Simulation summary

Ca$_{2}$Pt$_{3}$PdZn$_{4}$ in C222, Al on the Zn site (Al$_{Zn}$) (site 2 of 3), 1 in 12
functional: DFT-HSE06
DOS within ~0.4 eV of E$_{F}$: 0.258 states/eV per atom